Simulation summary

Task: estimate the r2SCAN+rVV10 result for the band of the bend of SiH bonded to three Si (4 modes per cell) at the reacting site before the step SiH3* → SiH* + H2(g) (at two bonded surface atoms (Ge-SiH3 and Ge-H)) on otherwise H-saturated Si(110) surface (supercell cross-section 1.3 nm²) (remark: not checked against measurements).
Answer: surface-normal component of the infrared intensity per cell 2.0 km/mol

Q: What does rev-vdW-DF2 give for the band of the Si-O stretch of OH bonded to Si (mixed with the bend of OH bonded to Si; motion of the slab's own bonds; one mode per cell) at the reacting site after the step O-MoOCl3* + H2S → O-MoOCl2(SH)* + HCl (earlier: MoOCl4 binds at O-H and loses Cl as HCl) on Q³ α-cristobalite SiO₂(101) surface (4.9 SiOH nm⁻²) (supercell cross-section 1.6 nm²) (remark: not checked against measurements; the product may have lower forms)?
A: The surface-normal component of the infrared intensity per cell is 5.2 km/mol.